DFT results

We ran ωB97X-D3(BJ) on gaseous SiBr4⁺ (doublet, cation of: silicon tetrabromide) and found that its Hirshfeld charge on the Si atom is 0.32 e, its least positive Hirshfeld charge on one Br atom is 0.10 e, its most positive Hirshfeld charge on one Br atom is 0.25 e, its Hirshfeld spin population on the Si atom is 0.01, its lowest Hirshfeld spin population on one Br atom is 0.00 and its highest Hirshfeld spin population on one Br atom is 0.50. When gaseous SiH3(OPh)⁺ (doublet, cation of: (phenoxy)silane) is calculated with ωB97X-D3(BJ), the Hirshfeld charge on the Si atom is 0.49 e, the Hirshfeld charge on each lone H on the central Si is -0.05 e, the Hirshfeld charge on the phenoxo ligand is 0.64 e, the Hirshfeld spin population on the Si atom is 0.01, the Hirshfeld spin population on each lone H on the central Si is 0 and the Hirshfeld spin population on the phenoxo ligand is 0.98. We ran ωB97X-D3(BJ) on gaseous SiMeBr3 (name: tribromo(methyl)silane) and found that its Hirshfeld charge on the Si atom is 0.30 e, its Hirshfeld charge on the methyl ligand is -0.04 e and its Hirshfeld charge on each Br atom is -0.09 e. We ran ωB97X-D3(BJ) on gaseous SiMe2(OH)⁺ (singlet, cation of: hydroxodimethylsilicon) and found that its Hirshfeld charge on the Si atom is 0.76 e, its Hirshfeld charge on each methyl ligand is 0.11 e and its Hirshfeld charge on the hydroxo ligand is 0.01 e. We ran ωB97X-D3(BJ) on gaseous Si(NC4H8)⁺ (singlet, cation of: (pyrrolidino)silicon) and found that its Hirshfeld charge on the Si atom is 0.70 e and its Hirshfeld charge on the pyrrolidino ligand is 0.30 e. When gaseous SiOF2⁺ (doublet, cation of: difluorooxosilicon) is calculated with ωB97X-D3(BJ), the Hirshfeld charge on the Si atom is 1.09 e, the Hirshfeld charge on the O atom is 0.01 e, the Hirshfeld charge on each F atom is -0.05 e, the Hirshfeld spin population on the Si atom is 0.06, the Hirshfeld spin population on the O atom is 0.91 and the Hirshfeld spin population on each F atom is 0.01. We ran ωB97X-D3(BJ) on gaseous SiCp⁻ (singlet, rearranged, anion of: (cyclopentadienyl)silicon) (remark: a ground state's spin is unsure) and found that its Hirshfeld charge on the Si atom is -0.18 e. We ran ωB97X-D3(BJ) on gaseous SiBr3I⁻ (doublet, anion of: tribromoiodosilane) and found that its Hirshfeld charge on the Si atom is 0.11 e, its least positive Hirshfeld charge on one Br atom is -0.30 e, its most positive Hirshfeld charge on one Br atom is -0.22 e, its Hirshfeld charge on the I atom is -0.36 e, its Hirshfeld spin population on the Si atom is 0.38 and its lowest Hirshfeld spin population on one Br atom is 0.05.